Computed values

crystal & symmetry & case & functional & remark & surface energy [J/m2] & measured \\
\hline
TiB & Pnma & (210) surface & DFT-r2SCAN & - & 2.88 & - \\
SrCdPF & P4/nmm & (101) surface & r2SCAN+rVV10 & - & 0.87 & - \\
triclinic CuInSi$_4$P$_4$ (1 1 1) & P1 & - & DFT-r2SCAN & may be polar & 1.20 & - \\
hexagonal TiMo$_2$As$_2$S$_2$ (0001) & P6$_3$/mmc & - & DFT-r2SCAN & - & 0.03 & - \\
monoclinic ZnHPTeO$_6$ (1 0 -1) & P2$_1$ & - & r2SCAN+D4 & - & 0.39 & - \\
CuReO4 & Cmcm & (100) surface & r2SCAN+U+rVV10 & - & 0.42 & - \\
tetragonal Y$_3$SiN$_4$H (1 1 1) & I4/mcm & - & DFT-r2SCAN & - & 1.64 & - \\
TaCoGe & F-43m & (100) surface, no spin & DFT-r2SCAN & may be polar & 2.97 & - \\
stishovite (silicon dioxide) & P4$_2$/mnm & (1 0 0)-oriented surface & DFT-r2SCAN & - & 1.34 & SiO2 (amorphous): mean surface energy 0.27 J/m² (surface enthalpy) \\
tetragonal Nb$_4$N$_5$ (3 1 0) & I4/m & - & DFT-r2SCAN & - & 1.40 & - \\
hexagonal BaIr$_2$O$_6$ (11-24) & P6$_3$/mcm & - & DFT-r2SCAN & - & 0.88 & - \\
Nb5S8F2 & R3m & (0001) surface & r2SCAN+rVV10 & - & 0.07 & - \\
tetragonal Mg$_8$MoSn$_7$Sb$_{16}$ (1 1 1) & P-4 & - & r2SCAN+rVV10 & - & 0.73 & - \\
cubic NiZnAs (1 1 1) & P-43m & spin polarisation off & DFT-r2SCAN & - & 0.94 & - \\
trigonal Y$_5$Cu$_4$Bi$_3$ (01-11) & P-3m1 & - & DFT-r2SCAN & perhaps lowered by a distortion & 1.02 & - \\
rhombohedral La$_4$PtCu$_2$Si$_3$HCl (0001) & R3m & - & DFT-r2SCAN & - & 0.21 & - \\